Calculated properties

| Crystal | Case | Method | Remark | Base-10 logarithm of the defect diffusivity in cm²/s at 100 °C, Fermi energy at the conduction band edge, with trapping at charge -1 | Base-10 logarithm of the defect diffusivity in cm²/s at 200 °C, Fermi energy at the conduction band edge, with trapping at charge -1 | Base-10 logarithm of the defect diffusivity in cm²/s at 300 °C, Fermi energy at the conduction band edge, with trapping at charge -1 | Base-10 logarithm of the defect diffusivity in cm²/s at 400 °C, Fermi energy at the conduction band edge, with trapping at charge -1 |
|---|---|---|---|---|---|---|---|
| interstitial H in amorphous InGaZnO4 | mean over samples | HISS + transition-state theory with r2SCAN prefactors | a learned potential made the glass; the activation energy is too high, to judge by measurements | -20.7 | -16.6 | -13.9 | -12.0 |